nickel monoaluminide [Pm-3m, #221], Si randomly substituted for Al, 6.1 per 100 lattice sites, or 12% of the Al sites
functional: GGA-PBEsol
typical Si–Si NN distance: 3.64 angstrom
typical interatomic distance from silicon to the closest aluminum atom: 2.84 angstrom
typical interatomic distance from silicon to the closest nickel atom: 2.38 angstrom
typical Al–Al NN distance: 2.82 angstrom
typical interatomic distance from aluminum to the closest nickel atom: 2.46 angstrom
typical Ni–Ni NN distance: 2.77 angstrom